Calculations on Ge2 Sb3 Si1 Te9 [#8] with DFT (LDA) (remark: doubtful: it includes the strain energy of another functional's geometry) yield a formation energy referenced to the R3m phases of GeSbTe3 and SiSbTe3 of -2.241 meV per atom.